S1 Y2 [P63mc] by rMS-RPBEl -> volume 26.4 Å³ per atom
MnFe2Sn3 [Cmmm] by DFT-PBEsol -> volume 17.3 Å³ per atom